Calculated properties

At the r2SCAN level, Li2UTe3 (space group C2/m, #12) shows a net moment of 0.3 μB per atom.
According to PBEsol+SOC, YCr4C4 (space group I4/m) (remark: doubtful) has a net moment of 0.0 μB per atom.
According to HSE06, FeS (space group P-6m2, #187) (remark: not the ground state) has a net moment of 1.9 μB per atom.
At the SOGGA level, Y2FeC (space group Immm) shows a net moment of 0.2 μB per atom.
At the rMGGAC level, Cr3NbHf2N6 (space group P3m1, #156) (under 5 GPa pressure) shows a net moment of 0.6 μB per atom.
According to PBEsol+SOC, RbCrSe2 (space group R-3m, #166) (parallel spin alignment) has a net moment of 0.8 μB per atom.
According to HSE06, Ba2Fe13O22 (space group Cmce, #64) has a net moment of 1.7 μB per atom.
At the N12 level, ReAu3Cu (space group C2/c, #15) (-2% equibiaxial strain in (100)) shows a net moment of 0.2 μB per atom.
At the r2SCAN level, NbCo2 (space group P63/mmc) shows a net moment of 0.9 μB per atom.
At the PBEsol level, LiMnAs (space group P4/nmm) shows a net moment of 0.0 μB per atom.
According to OFR2, Mn3Ga2Si (space group Cmmm, #65) (at the lattice parameters of Mn3Al2Si) has a net moment of 1.2 μB per atom.
At the r2SCAN level, U2BiN2 (space group I4/mmm, #139) (+0.8% equibiaxial strain in (001)) shows a net moment of 0.6 μB per atom.
At the PBEsol level, Fe3Co3Pt4 (space group P3m1, #156) shows a net moment of 1.4 μB per atom.
At the HSE06 level, Co5PtNi2 (space group I4/mmm, #139) shows a net moment of 1.5 μB per atom.
At the AM05 level, Mn4FePtNi4 (space group P4mm) shows a net moment of 2.0 μB per atom.
At the HSE06 level, Ca2CoCuO4 (space group Immm, #71) (ordered Immm structure with 100% unlike-atom pairs) shows a net moment of 0.4 μB per atom.
According to PBEsol, ZrRuCo4 (space group F-43m, #216) (biaxially strained by +2% in the (001) plane, cell otherwise fixed) has a net moment of 1.1 μB per atom.
According to LDA, FeCo5Zn2 (space group I4/mmm) has a net moment of 1.1 μB per atom.
At the r²SCAN+rVV10 level, VTe2 (space group P-6m2, #187) (at the lattice parameters of MoTe2) shows a net moment of 0.3 μB per atom.
At the r2SCAN level, Mg2CdCo4O7 (space group R3m, #160) shows a net moment of 0.9 μB per atom.
According to r2SCAN, CrRh2Pb (space group I4/mmm, #139) (-1% equibiaxial strain in (001)) has a net moment of 0.0 μB per atom.
At the PBEsol+SOC level, UCuGa (space group P-62m, #189) shows a net moment of 0.8 μB per atom.
At the PBEsol+SOC level, BeFe2Si (space group Fm-3m) (on the lattice of CoFe2Si) shows a net moment of 0.3 μB per atom.
At the PBEsol level, PtRhCo8 (space group P4/m, #83) (+2% equibiaxial strain in (001)) shows a net moment of 1.5 μB per atom.
According to PBEsol+SOC, W2Fe3Si (space group P63/mmc, #194) (parallel spin alignment) has a net moment of 0.7 μB per atom.
According to PBEsol, TiTe3 (space group P4/mmm, #123) (+1% equibiaxial strain in (110)) has a net moment of 0.5 μB per atom.
According to LAK, Sr2NiReO6 (space group Fm-3m, #225) has a net moment of 0.3 μB per atom.
At the r2SCAN level, NiPt3 (space group P4/nmm) shows a net moment of 0.3 μB per atom.
At the HSE06 level, Y2Mo2O7 pyrochlore (-1% equibiaxial strain in (001)) shows a net moment of 0.4 μB per atom.
According to PBEsol, BaAg2MnS4 (space group I222, #23) ([001]–[100] shear strain: +2.25%) has a net moment of 0.4 μB per atom.
At the HSE06 level, Sr2Co2In (space group Immm, #71) (ferromagnetic) shows a net moment of 0.6 μB per atom.
At the LDA level, Co2Pt2PdNi (space group P4mm) (+0.75% biaxial strain in the (001) plane) shows a net moment of 0.9 μB per atom.